Relaxed structures from a DFT study of Ge on Hf's site near the interface of amorphous HfO2 on amorphous SiO2

They can include metastable forms and reference structures, such as a clean host or a free molecule. Learned potentials proposed many of the starting structures, and made any amorphous part.

A periodic cell (GeHf39O150Si35, charge +1, net moment 1 μB), relaxed in r2SCAN:
225
Lattice="11 0 0 0 11 0 0 0 24.3671" pbc="T T T"
O 6.951 3.747 0.07
Si 7.889 2.419 0.186
Hf 7.913 7.433 0.169
O 1.153 3.341 0.539
O 0.717 8.856 0.45
O 2.378 0.11 0.826
O 6.88 1.325 0.947
Hf 4.193 7.538 0.929
O 9.216 2.86 1.065
Hf 10.517 4.697 1.119
O 6.1 8.137 1.232
Hf 10.669 10.341 1.321
O 8.97 8.808 1.402
O 8.66 5.924 1.524
Hf 7.143 10.149 1.518
O 3.505 0.472 1.706
O 8.894 0.21 1.888
Hf 2.158 2.103 2.029
O 3.068 8.829 2.176
O 0.637 5.839 2.283
O 0.234 1.159 2.384
O 3.381 6.419 2.451
O 4.129 3.145 2.598
Hf 5.738 1.955 2.845
O 5.584 10.855 2.842
O 0.165 9.105 2.945
Hf 9.311 1.88 3.03
O 7.428 2.969 3.032
O 9.813 4.114 3.19
Hf 7.91 4.98 3.247
Hf 1.686 7.569 3.208
O 7.487 9.245 3.34
O 1.431 3.324 3.426
Hf 9.301 8.295 3.421
Hf 3.484 10.248 3.525
O 5.977 5.412 3.603
Hf 4.029 5.003 3.713
O 2.492 0.956 3.885
O 8.202 0.615 4.3
Hf 0.388 4.947 4.337
O 8.279 6.692 4.331
O 10.861 7.053 4.374
O 2.194 5.902 4.608
O 2.579 8.685 4.678
O 5.561 1.59 4.786
Hf 6.551 10.207 4.86
O 10.114 2.27 5.045
Hf 1.238 1.957 5.132
O 4.56 10.145 5.184
O 3.872 3.771 5.335
O 9.351 9.086 5.298
O 7.676 4.429 5.449
O 6.11 8.202 5.438
O 4.5 6.222 5.562
O 0.354 0.132 5.693
Hf 6.575 6.253 5.726
O 1.3 3.86 5.852
Hf 9.25 0.25 6.004
O 10.197 5.261 6.019
Hf 9.884 7.276 6.212
Hf 4.111 8.331 6.18
Hf 4.532 2.175 6.43
Hf 9.12 3.556 6.552
Hf 2.788 5.107 6.615
O 2.5 1.598 6.68
O 7.323 10.606 6.652
O 8.449 1.757 7.084
O 8.085 6.822 7.058
O 0.507 7.981 7.132
Hf 0.861 10.019 7.253
O 2.808 9.681 7.411
O 3.197 6.967 7.479
O 4.948 0.507 7.551
O 6.009 2.85 7.636
O 9.828 10.287 7.743
O 5.114 8.707 7.913
O 0.039 2.996 7.979
O 3.487 3.644 7.957
O 1.297 5.463 8.043
O 5.88 5.751 8.047
Hf 6.843 0.926 8.232
O 8.828 4.22 8.422
Hf 1.858 2.2 8.574
O 0.918 0.423 8.699
Hf 1.714 7.375 8.824
Hf 7.832 6.014 8.934
Hf 4.079 10.295 8.988
Hf 10.842 4.583 9.213
Hf 5.156 3.982 9.276
O 9.827 6.451 9.254
Hf 4.947 7.326 9.357
O 3.377 1.231 9.512
O 8.475 1.109 9.623
O 0.458 8.909 9.562
O 6.165 10.407 9.588
O 3.228 8.438 9.694
Hf 10.122 10.776 9.725
O 6.982 7.559 9.822
O 3.849 5.737 9.927
O 5.998 2.169 10.077
O 6.924 4.606 10.185
O 1.407 3.498 10.268
O 1.112 6.247 10.514
Hf 7.993 2.877 10.595
O 9.099 9.243 10.649
O 9.857 3.682 10.871
Hf 10.44 7.646 10.902
O 4.021 3.603 11.02
Hf 7.099 9.318 11.017
O 10.854 0.896 11.124
O 5.168 8.295 11.298
O 3.939 10.545 11.261
Hf 4.22 1.634 11.415
Hf 2.617 5.032 11.461
Hf 0.279 2.6 11.912
O 9.023 6.623 11.93
Si 4.222 9.267 12.213
O 7.375 10.882 12.151
O 2.383 1.874 12.332
O 7.882 2.419 12.457
O 0.378 7.955 12.571
O 5.455 1.541 12.922
O 1.058 4.338 12.965
O 3.518 5.896 12.977
O 7.3 8.199 12.998
O 2.969 8.665 13.028
Si 7.022 1.166 13.056
Si 8.439 7.052 13.354
O 5.257 9.725 13.408
Si 1.875 1.424 13.845
O 0.339 1.886 13.78
O 2.047 10.856 13.994
Si 0.094 7.647 14.124
O 7.745 5.868 14.197
Si 6.195 8.653 14.167
O 9.678 4.167 14.264
O 9.492 7.819 14.325
Si 0.272 4.589 14.418
Si 4.341 6.031 14.357
O 5.383 7.294 14.408
Si 2.359 9.346 14.386
O 7.457 0.893 14.582
O 5.087 4.604 14.588
O 0.468 6.171 14.615
O 2.809 2.198 14.888
O 1.014 8.671 14.953
Si 8.434 4.753 15.162
O 7.069 9.363 15.327
O 3.451 9.307 15.575
O 3.455 6.285 15.706
O 7.238 3.81 15.757
O 0.742 3.927 15.812
Si 7.658 10.846 15.772
Si 5.617 3.92 15.968
O 4.951 2.469 16.287
O 9.194 10.937 16.299
Si 3.398 2.023 16.384
O 9.176 5.423 16.431
O 0.288 1.501 16.848
O 3.074 0.529 16.881
O 6.78 0.287 17.044
Si 0.903 3.002 17.122
Si 3.34 9.959 17.052
O 5.072 4.859 17.197
Si 4.176 6.225 17.167
O 2.505 2.947 17.378
O 5.258 7.408 17.407
Si 9.999 0.727 17.47
O 4.708 9.873 17.832
O 2.299 9.092 17.934
Si 8.907 5.768 17.98
O 7.543 6.556 18.114
Si 6.14 10.406 18.214
O 9.146 1.881 18.264
O 3.057 6.496 18.307
O 0.168 3.535 18.476
O 10.108 6.685 18.519
Si 6.401 7.555 18.545
O 6.996 9.067 18.545
O 10.392 10.661 18.628
O 8.727 4.417 18.841
Si 2.547 7.889 19.004
Si 9.702 3.17 19.095
O 5.969 0.339 19.5
O 1.185 7.58 19.753
Si 10.625 7.308 19.906
O 5.866 7.146 20.024
O 3.599 8.415 20.135
Si 9.885 10.306 20.123
O 9.898 8.708 20.292
O 8.397 10.84 20.438
Si 7.011 0.622 20.671
O 9.701 2.92 20.72
O 7.216 2.209 20.763
Si 4.695 7.635 21.032
O 10.341 6.257 21.114
O 10.861 0.064 21.182
Si 8.362 2.921 21.646
O 3.936 6.391 21.724
O 6.313 0.135 22.039
O 7.843 4.395 22.048
O 5.387 8.635 22.124
O 5.2 4.277 22.548
Si 0.528 0.402 22.59
O 1.25 1.886 22.586
O 0.916 7.606 22.586
O 2.542 4.285 22.703
Si 10.554 6.703 22.661
Si 3.899 5.218 22.837
O 1.762 10.256 22.772
Si 5.995 9.87 22.953
O 8.462 2.075 23.056
Si 6.655 4.683 23.123
O 9.299 7.555 23.188
Si 2 3.006 23.509
Si 1.621 8.715 23.517
O 6.721 6.216 23.559
Ge 3.47 0.399 23.651
O 10.68 5.445 23.698
O 3.142 8.363 23.836
O 10.638 0.248 23.899
O 7.295 9.483 23.854
O 4.946 10.444 24.108
O 3.269 2.213 24.23
O 4.013 5.809 24.323

A periodic cell (GeHf39O150Si35, charge +1, net moment 1 μB), relaxed in r2SCAN:
225
Lattice="11 0 0 0 11 0 0 0 24.3671" pbc="T T T"
O 6.957 3.647 0.048
Ge 3.294 0.307 0.104
Si 7.967 2.372 0.166
Hf 7.842 7.385 0.165
O 1.224 3.338 0.576
O 0.83 8.817 0.619
O 7.017 1.235 0.932
Hf 4.208 7.462 0.919
O 1.783 0.38 1.09
O 9.276 2.836 1.059
Hf 10.527 4.708 1.11
O 6.093 8.023 1.26
O 8.933 8.698 1.393
Hf 10.931 10.494 1.387
O 8.641 5.835 1.46
Hf 7.323 10.124 1.537
O 3.986 0.896 1.755
O 9.069 0.158 1.963
Hf 2.258 2.198 2.114
O 3.183 8.973 2.099
O 0.6 5.868 2.317
O 3.336 6.505 2.491
O 4.124 3.319 2.57
Hf 5.662 1.933 2.697
O 0.217 1.378 2.773
O 5.776 10.778 2.89
O 7.37 2.998 2.955
O 0.182 9.185 2.998
Hf 9.26 1.903 3.074
O 9.803 4.123 3.213
Hf 7.879 4.971 3.193
Hf 1.696 7.707 3.198
Hf 9.343 8.299 3.388
O 7.546 9.174 3.354
Hf 3.69 10.374 3.401
O 1.537 3.443 3.554
O 5.966 5.482 3.633
Hf 4.004 5.056 3.726
O 2.546 0.966 3.853
O 8.169 0.615 4.328
Hf 0.357 5.035 4.308
O 8.33 6.672 4.296
O 10.912 7.13 4.396
O 5.418 1.671 4.644
O 2.665 8.728 4.614
O 2.181 5.923 4.683
Hf 6.617 10.144 4.848
Hf 1.15 1.872 5.017
O 10.049 2.285 5.108
O 4.618 10.173 5.162
O 9.301 9.094 5.312
O 3.834 3.838 5.36
O 7.653 4.424 5.423
O 6.134 8.198 5.445
O 0.306 0.097 5.648
O 4.5 6.272 5.586
Hf 6.579 6.248 5.684
O 1.264 3.818 5.901
Hf 9.213 0.282 6.035
O 10.198 5.292 5.997
Hf 4.126 8.379 6.149
Hf 9.872 7.325 6.207
Hf 4.497 2.171 6.347
Hf 9.097 3.589 6.522
O 2.463 1.588 6.596
Hf 2.827 5.192 6.63
O 7.305 10.642 6.674
O 8.083 6.801 7.04
O 8.436 1.799 7.127
O 0.504 8.03 7.131
Hf 0.849 10.066 7.244
O 2.79 9.697 7.413
O 4.918 0.538 7.538
O 3.239 7.015 7.513
O 5.967 2.866 7.585
O 9.817 10.284 7.744
O 0.109 3.13 7.764
O 3.463 3.659 7.947
O 5.118 8.747 7.905
O 1.293 5.531 7.997
O 5.87 5.75 8.048
Hf 6.81 0.964 8.226
O 8.872 4.241 8.422
Hf 1.904 2.224 8.511
O 0.847 0.516 8.658
Hf 1.711 7.433 8.811
Hf 7.823 6.021 8.921
Hf 4.085 10.307 8.977
Hf 5.153 3.989 9.243
Hf 10.852 4.651 9.185
O 9.825 6.486 9.241
Hf 4.938 7.341 9.327
O 3.352 1.241 9.496
O 8.467 1.121 9.628
O 0.46 8.952 9.574
O 6.154 10.435 9.588
O 3.226 8.463 9.7
Hf 10.098 10.785 9.726
O 6.977 7.572 9.796
O 3.848 5.747 9.916
O 5.992 2.184 10.049
O 1.391 3.496 10.193
O 6.929 4.604 10.164
O 1.095 6.246 10.471
Hf 8.001 2.886 10.592
O 9.086 9.243 10.645
O 9.877 3.675 10.823
Hf 10.436 7.666 10.9
O 4.007 3.605 10.996
Hf 7.085 9.329 11.009
O 10.846 0.871 11.139
O 5.166 8.302 11.279
O 3.941 10.56 11.253
Hf 4.228 1.642 11.404
Hf 2.62 5.041 11.438
Hf 0.296 2.591 11.872
O 9.028 6.621 11.915
O 7.389 10.889 12.141
Si 4.223 9.275 12.198
O 2.386 1.869 12.312
O 7.888 2.426 12.454
O 0.4 7.929 12.56
O 5.468 1.548 12.906
O 1.05 4.338 12.926
O 3.511 5.902 12.954
O 7.307 8.198 12.981
O 2.978 8.673 13.024
Si 7.035 1.166 13.055
Si 8.445 7.051 13.34
O 5.271 9.727 13.385
O 0.34 1.898 13.749
Si 1.87 1.418 13.828
O 2.026 10.849 13.984
Si 0.111 7.628 14.115
Si 6.199 8.649 14.15
O 9.665 4.169 14.236
O 7.742 5.873 14.182
Si 4.335 6.033 14.337
O 9.507 7.813 14.305
Si 0.264 4.57 14.39
O 5.379 7.293 14.383
Si 2.37 9.347 14.387
O 7.47 0.88 14.58
O 5.072 4.601 14.563
O 0.472 6.149 14.605
O 2.81 2.182 14.871
O 1.033 8.649 14.947
Si 8.426 4.749 15.143
O 7.071 9.348 15.313
O 3.469 9.321 15.572
O 7.225 3.804 15.724
O 3.45 6.293 15.684
O 0.727 3.889 15.774
Si 7.66 10.828 15.772
Si 5.605 3.917 15.944
O 4.942 2.468 16.269
O 9.192 10.893 16.317
Si 3.391 2.015 16.373
O 9.16 5.407 16.42
O 0.279 1.468 16.846
O 3.076 0.524 16.878
O 6.769 0.263 17.035
Si 0.883 2.978 17.097
Si 3.354 9.956 17.061
O 5.062 4.859 17.169
Si 4.159 6.221 17.152
O 2.486 2.939 17.356
O 5.231 7.407 17.417
Si 9.996 0.692 17.487
O 2.309 9.074 17.922
O 4.704 9.888 17.874
Si 8.875 5.731 17.973
O 7.514 6.525 18.101
O 9.124 1.851 18.247
Si 6.159 10.385 18.227
O 3.026 6.469 18.282
O 0.135 3.528 18.434
O 10.088 6.613 18.537
O 7.002 9.034 18.535
Si 6.384 7.532 18.553
O 10.391 10.66 18.673
O 8.677 4.371 18.814
Si 2.531 7.864 18.991
Si 9.679 3.146 19.066
O 6.051 0.296 19.527
O 1.158 7.578 19.721
Si 10.608 7.273 19.904
O 5.85 7.123 20.032
O 3.572 8.353 20.142
Si 9.925 10.259 20.176
O 9.841 8.656 20.254
O 8.472 10.849 20.572
Si 7.044 0.583 20.739
O 9.713 2.904 20.687
O 7.227 2.175 20.803
Si 4.669 7.584 21.048
O 10.388 6.251 21.148
O 0.023 10.868 21.216
Si 8.395 2.899 21.64
O 3.938 6.324 21.748
O 6.275 0.116 22.076
O 7.856 4.364 22.054
O 5.337 8.603 22.134
O 5.191 4.194 22.546
O 1.027 1.897 22.634
O 0.79 7.826 22.594
Si 0.53 0.335 22.664
O 2.536 4.204 22.709
Si 10.523 6.783 22.677
Si 3.894 5.136 22.854
O 8.558 2.056 23.043
Si 5.859 9.87 22.976
O 1.915 10.368 23.043
Si 6.645 4.606 23.117
O 9.191 7.537 23.14
Si 1.95 2.922 23.485
O 6.668 6.133 23.57
Si 1.639 8.738 23.608
O 10.748 5.555 23.744
O 3.123 8.218 23.822
O 10.517 0.037 23.857
O 7.146 9.475 23.906
O 3.234 2.017 23.991
O 4.71 10.402 24.038
O 4.005 5.705 24.355

A periodic cell (GeHf39O150Si35, charge +2), relaxed in r2SCAN:
225
Lattice="11 0 0 0 11 0 0 0 24.3671" pbc="T T T"
O 6.982 3.741 0.084
Si 7.913 2.41 0.196
Hf 7.904 7.469 0.167
O 1.548 3.094 0.43
O 0.732 8.889 0.436
O 2.338 0.197 0.888
Hf 4.203 7.505 0.933
O 6.891 1.318 0.952
O 9.242 2.872 1.079
Hf 10.374 4.793 1.164
O 6.089 8.133 1.242
Hf 10.665 10.36 1.348
O 8.969 8.824 1.411
Hf 7.162 10.168 1.548
O 8.681 5.942 1.551
O 3.546 0.574 1.679
O 8.901 0.226 1.899
Hf 2.107 2.129 2.132
O 3.079 8.847 2.147
O 0.616 5.825 2.291
O 0.208 1.167 2.416
O 3.373 6.42 2.444
O 4.109 3.159 2.607
O 5.576 10.866 2.829
Hf 5.725 1.971 2.856
O 0.17 9.111 2.93
O 7.419 2.976 3.043
Hf 9.298 1.899 3.073
O 9.789 4.121 3.231
Hf 1.689 7.574 3.214
Hf 7.884 4.979 3.364
Hf 9.297 8.311 3.447
O 7.48 9.255 3.356
O 1.383 3.332 3.475
Hf 3.497 10.257 3.515
O 5.959 5.427 3.621
Hf 4.018 5.018 3.741
O 2.459 0.921 3.924
O 8.193 0.624 4.313
Hf 0.37 4.968 4.371
O 8.281 6.724 4.37
O 10.863 7.074 4.38
O 2.184 5.912 4.608
O 2.595 8.687 4.654
O 5.539 1.602 4.786
Hf 6.543 10.212 4.888
O 10.105 2.268 5.076
Hf 1.224 1.948 5.193
O 4.552 10.155 5.182
O 3.844 3.771 5.339
O 9.35 9.112 5.307
O 7.684 4.454 5.469
O 6.097 8.209 5.467
O 4.482 6.227 5.582
O 0.341 0.137 5.755
Hf 6.553 6.273 5.814
O 1.282 3.875 5.876
Hf 9.239 0.258 6.034
O 10.183 5.286 6.042
Hf 9.875 7.297 6.232
Hf 4.089 8.349 6.198
Hf 4.52 2.188 6.45
Hf 9.144 3.559 6.611
Hf 2.774 5.114 6.64
O 2.49 1.613 6.719
O 7.307 10.619 6.668
O 8.427 1.774 7.099
O 8.087 6.863 7.094
O 0.503 7.988 7.143
Hf 0.835 10.025 7.329
O 2.792 9.703 7.417
O 3.177 6.982 7.484
O 4.936 0.521 7.559
O 5.995 2.869 7.643
O 9.792 10.304 7.777
O 5.097 8.722 7.925
O 0.007 3.022 7.98
O 3.481 3.659 7.966
O 5.895 5.781 8.024
O 1.292 5.465 8.065
Hf 6.823 0.95 8.259
O 8.809 4.239 8.458
Hf 1.842 2.219 8.613
O 0.882 0.461 8.745
Hf 1.705 7.379 8.841
Hf 7.833 6.048 8.969
Hf 4.069 10.309 9.003
Hf 10.83 4.604 9.244
Hf 5.143 3.996 9.293
O 9.832 6.474 9.261
Hf 4.935 7.344 9.375
O 3.365 1.246 9.522
O 8.46 1.15 9.64
O 0.455 8.931 9.552
O 6.148 10.428 9.602
O 3.215 8.45 9.701
O 6.968 7.588 9.831
Hf 10.08 10.819 9.761
O 3.848 5.745 9.925
O 5.987 2.191 10.082
O 6.897 4.642 10.2
O 1.385 3.504 10.282
O 1.103 6.258 10.53
Hf 7.975 2.916 10.616
O 9.086 9.262 10.664
O 9.844 3.705 10.894
Hf 10.439 7.678 10.914
O 4.003 3.611 11.027
Hf 7.083 9.336 11.041
O 10.82 0.908 11.173
O 5.152 8.306 11.303
O 3.923 10.555 11.27
Hf 4.198 1.643 11.438
Hf 2.607 5.043 11.479
Hf 0.256 2.616 11.947
O 9.02 6.636 11.915
O 7.378 10.916 12.142
Si 4.209 9.278 12.225
O 2.363 1.877 12.344
O 7.86 2.457 12.474
O 0.372 7.976 12.582
O 5.445 1.55 12.931
O 1.074 4.347 12.973
O 3.516 5.913 12.974
O 7.3 8.204 12.992
O 2.963 8.674 13.046
Si 7.016 1.187 13.062
Si 8.436 7.051 13.345
O 5.265 9.733 13.402
O 0.332 1.899 13.808
Si 1.865 1.428 13.864
O 2.034 10.86 14.008
Si 0.089 7.655 14.135
O 9.688 4.168 14.232
O 7.743 5.857 14.173
Si 6.196 8.656 14.165
O 9.484 7.812 14.326
Si 0.277 4.598 14.424
Si 4.342 6.037 14.354
O 5.384 7.297 14.398
Si 2.352 9.353 14.405
O 7.468 0.897 14.577
O 5.08 4.606 14.578
O 0.471 6.178 14.616
O 2.809 2.201 14.897
O 1.006 8.677 14.97
Si 8.433 4.735 15.131
O 7.075 9.36 15.32
O 3.449 9.317 15.589
O 7.236 3.795 15.723
O 3.46 6.293 15.705
O 0.735 3.931 15.816
Si 7.659 10.845 15.762
Si 5.619 3.921 15.956
O 4.952 2.476 16.288
O 9.191 10.923 16.299
Si 3.4 2.032 16.393
O 9.175 5.386 16.407
O 0.291 1.495 16.845
O 3.086 0.54 16.898
O 6.76 0.289 17.016
Si 0.9 2.999 17.121
Si 3.34 9.969 17.066
O 5.09 4.868 17.186
Si 4.2 6.239 17.156
O 2.501 2.954 17.382
O 5.303 7.411 17.359
Si 10.008 0.71 17.462
O 2.29 9.11 17.947
O 4.702 9.865 17.86
Si 8.927 5.726 17.958
O 7.613 6.593 18.103
Si 6.14 10.414 18.199
O 9.146 1.848 18.27
O 3.091 6.524 18.305
O 0.156 3.524 18.472
O 10.182 6.572 18.496
Si 6.437 7.562 18.504
O 7.008 9.083 18.535
O 10.412 10.635 18.613
O 8.702 4.383 18.825
Si 2.549 7.901 19.004
Si 9.694 3.148 19.087
O 6.001 0.366 19.475
O 1.188 7.587 19.76
Si 10.635 7.251 19.874
O 5.873 7.123 19.964
O 3.6 8.421 20.145
Si 9.876 10.224 20.078
O 9.828 8.624 20.201
O 8.433 10.844 20.436
Si 7.041 0.627 20.648
O 9.718 2.895 20.714
O 7.235 2.21 20.789
Si 4.714 7.601 20.98
O 10.358 6.227 21.113
O 10.905 10.847 21.188
Si 8.396 2.91 21.66
O 3.954 6.361 21.673
O 6.337 0.103 22
O 7.91 4.393 22.079
O 5.436 8.571 22.086
O 1.098 1.918 22.414
Si 0.49 0.423 22.537
O 5.264 4.28 22.536
O 2.642 4.195 22.609
O 0.906 7.62 22.561
Si 10.55 6.679 22.654
Si 3.939 5.189 22.786
O 1.898 10.332 22.793
Si 6.001 9.836 22.885
O 8.496 2.058 23.073
Si 6.705 4.676 23.134
O 9.308 7.544 23.195
Si 2.141 2.829 23.283
O 3.453 1.801 23.386
Si 1.622 8.664 23.525
O 6.752 6.205 23.591
Ge 3.304 0.111 23.704
O 10.708 5.446 23.719
O 3.151 8.388 23.827
O 10.694 0.22 23.89
O 7.252 9.495 23.872
O 4.84 10.386 23.942
O 3.998 5.82 24.265

A periodic cell (GeHf39O150Si35), relaxed in r2SCAN:
225
Lattice="11 0 0 0 11 0 0 0 24.3671" pbc="T T T"
O 3.304 2.366 0.031
O 6.943 3.676 0.064
Si 7.936 2.394 0.2
Hf 7.977 7.335 0.154
O 1.121 3.324 0.541
O 0.727 8.887 0.49
Hf 4.205 7.545 0.897
O 7.012 1.291 1.036
O 9.248 2.826 1.091
Hf 10.541 4.634 1.135
O 1.92 0.405 1.18
O 6.127 8.078 1.196
O 3.36 0.232 1.38
Hf 10.915 10.495 1.399
O 8.662 5.794 1.488
O 8.879 8.652 1.457
Hf 7.176 10.056 1.461
O 9.039 0.088 1.944
Hf 2.361 2.282 1.977
O 3.063 8.791 2.166
O 0.617 5.88 2.272
O 3.397 6.404 2.437
O 4.261 3.165 2.595
O 0.207 1.329 2.769
O 5.511 10.848 2.787
Hf 5.809 1.93 2.891
Hf 9.271 1.852 3.048
O 0.188 9.133 2.968
O 7.425 3.028 3.063
O 9.834 4.112 3.228
Hf 1.675 7.58 3.183
Hf 7.937 5.003 3.252
O 7.438 9.27 3.348
O 1.569 3.493 3.358
Hf 9.303 8.37 3.42
Hf 3.507 10.257 3.445
O 5.998 5.458 3.638
Hf 4.042 5.033 3.726
O 2.658 1.044 3.757
O 8.114 0.632 4.295
Hf 0.385 4.998 4.319
O 8.296 6.733 4.329
O 10.851 7.092 4.373
O 2.189 5.945 4.63
O 2.565 8.716 4.655
O 5.579 1.557 4.819
Hf 1.188 1.946 4.919
Hf 6.514 10.221 4.865
O 10.043 2.262 5.092
O 4.521 10.151 5.154
O 3.864 3.779 5.331
O 9.321 9.138 5.318
O 6.081 8.215 5.443
O 7.681 4.458 5.479
O 0.326 0.136 5.574
O 4.486 6.226 5.558
Hf 6.561 6.267 5.702
O 1.256 3.815 5.788
Hf 9.211 0.29 5.988
O 10.196 5.291 6.024
Hf 9.848 7.299 6.191
Hf 4.077 8.336 6.153
Hf 4.468 2.15 6.398
O 2.428 1.577 6.574
Hf 9.132 3.569 6.551
Hf 2.741 5.102 6.588
O 7.302 10.613 6.659
O 8.392 1.786 7.09
O 8.06 6.836 7.058
O 0.469 8.02 7.123
Hf 0.858 10.057 7.133
O 2.784 9.667 7.394
O 4.907 0.493 7.537
O 3.161 6.964 7.456
O 5.936 2.842 7.623
O 9.845 10.326 7.701
O 3.429 3.627 7.933
O 5.079 8.704 7.904
O 0.007 3.011 7.986
O 1.257 5.475 8.017
O 5.846 5.749 8.05
Hf 6.803 0.936 8.22
O 8.812 4.221 8.441
Hf 1.825 2.196 8.488
O 0.921 0.404 8.633
Hf 1.676 7.396 8.793
Hf 7.802 6.007 8.919
Hf 4.037 10.294 8.973
Hf 5.127 3.978 9.247
Hf 10.827 4.596 9.221
O 9.793 6.453 9.272
Hf 4.92 7.327 9.344
O 3.338 1.238 9.489
O 8.451 1.088 9.612
O 0.424 8.909 9.59
O 6.125 10.406 9.585
O 3.194 8.433 9.684
Hf 10.133 10.748 9.685
O 6.953 7.549 9.824
O 3.822 5.734 9.912
O 5.976 2.162 10.059
O 1.399 3.503 10.249
O 6.894 4.591 10.169
O 1.088 6.249 10.495
Hf 7.986 2.868 10.563
O 9.071 9.24 10.629
O 9.846 3.673 10.874
Hf 10.415 7.643 10.904
O 4.006 3.605 11.009
Hf 7.075 9.322 10.998
O 10.865 0.892 11.069
O 5.143 8.299 11.295
O 3.902 10.546 11.252
Hf 4.208 1.635 11.381
Hf 2.602 5.033 11.44
Hf 0.283 2.588 11.875
O 9.003 6.626 11.958
Si 4.197 9.273 12.205
O 7.354 10.867 12.161
O 2.38 1.874 12.321
O 7.865 2.408 12.429
O 0.363 7.96 12.571
O 5.436 1.54 12.9
O 1.032 4.337 12.948
Si 7.003 1.166 13.044
O 3.503 5.885 12.979
O 7.281 8.212 13.007
O 2.949 8.665 13.028
Si 8.421 7.072 13.374
O 5.226 9.737 13.406
Si 1.865 1.427 13.83
O 0.329 1.884 13.754
O 2.03 10.859 13.991
Si 0.079 7.652 14.121
O 7.737 5.9 14.244
Si 6.172 8.674 14.166
O 9.656 4.177 14.276
O 9.48 7.844 14.336
Si 0.254 4.59 14.402
Si 4.33 6.038 14.355
O 5.359 7.311 14.406
Si 2.342 9.35 14.383
O 7.436 0.914 14.58
O 5.094 4.621 14.595
O 0.449 6.172 14.604
O 2.799 2.198 14.878
O 1 8.672 14.955
Si 8.438 4.779 15.192
O 7.039 9.394 15.329
O 3.428 9.311 15.576
O 3.453 6.287 15.714
O 7.241 3.836 15.789
O 0.737 3.928 15.793
Si 7.643 10.873 15.776
Si 5.616 3.934 15.976
O 4.945 2.481 16.276
O 9.181 10.956 16.306
Si 3.391 2.032 16.373
O 9.21 5.441 16.45
O 0.281 1.511 16.843
O 3.068 0.54 16.88
O 6.785 0.319 17.063
Si 0.896 3.012 17.111
Si 3.336 9.97 17.05
O 5.064 4.861 17.208
Si 4.177 6.233 17.174
O 2.499 2.96 17.363
O 5.266 7.407 17.414
Si 9.997 0.737 17.482
O 4.723 9.882 17.79
Si 8.94 5.804 17.998
O 2.318 9.107 17.962
O 7.566 6.581 18.09
Si 6.139 10.419 18.218
O 9.149 1.901 18.27
O 3.065 6.51 18.317
O 0.169 3.552 18.466
Si 6.417 7.564 18.544
O 6.997 9.078 18.53
O 10.124 6.735 18.557
O 10.41 10.675 18.636
O 8.746 4.45 18.85
Si 2.588 7.907 19.034
Si 9.707 3.191 19.102
O 5.936 0.321 19.523
O 1.239 7.595 19.799
Si 10.675 7.333 19.95
O 5.915 7.151 20.033
O 3.669 8.424 20.14
Si 9.907 10.343 20.147
O 9.988 8.746 20.357
O 8.37 10.784 20.356
Si 7.014 0.574 20.676
O 9.696 2.943 20.72
O 7.228 2.157 20.786
O 10.423 6.24 21.12
Si 4.741 7.621 21.052
O 10.753 0.22 21.209
Si 8.368 2.896 21.658
O 3.958 6.363 21.687
O 7.807 4.356 22.044
O 6.384 0.044 22.058
O 5.435 8.582 22.182
Si 0.535 0.371 22.616
O 1.352 1.812 22.629
O 5.165 4.24 22.574
O 1.538 10.075 22.622
O 2.521 4.253 22.68
Si 10.641 6.571 22.699
Si 3.863 5.196 22.814
O 1.049 7.386 22.768
Si 6.187 9.76 22.991
O 8.495 2.056 23.067
Si 6.629 4.633 23.135
O 9.4 7.436 23.217
Si 2.042 2.969 23.543
Si 1.606 8.707 23.529
O 6.694 6.162 23.569
O 10.66 5.26 23.665
Ge 3.803 0.291 23.775
O 7.534 9.329 23.774
O 3.178 8.53 23.869
O 10.655 0.31 23.956
O 3.936 5.852 24.275
O 5.379 10.357 24.308
